Calculated properties

the S-for-Si substitution in layer 1 of wide a-Ti₀.₅₀Si₀.₅₀/Si interface sample 1 (site 7, NN: 4 Ti + 3 Si) was studied in a tunnelling model on r²SCAN (VASP, unrelaxed), where its base-10 logarithm of the contact resistivity in Ω·cm² equals -9.35.